Simulation summary

compound	system	method	remark	result
gas-phase reaction V(OEt)4 → VH(OEt)3 + MeCHO	-	ωB97M(2)//PBE0-D3(BJ)	not checked against measurements	heat of reaction at 298 K (ΔH, negative if exothermic) 199.1 kJ/mol
bare Ru(0001)	reaction [C2H3O2]* + Ru(dmbd)(CO)3 → [C2H3O2]Ru(dmbd)(CO)2* + CO (Ru(dmbd)(CO)3 = tricarbonyl(2,3-dimethylbutadiene)ruthenium) at a full inhibitor layer of acetic acid (bound by AcOH → C2H3O2* + ½ H2; 7.6 per nm²), 1.57 nm² cell	r2SCAN+rVV10	an unconfirmed saddle	Bader charge on the reacting O atom in the transition state -1.25 e; Bader charge on the reacting Ru atom in the transition state 0.90 e; Bader charge on the reacting C atom in the transition state 1.11 e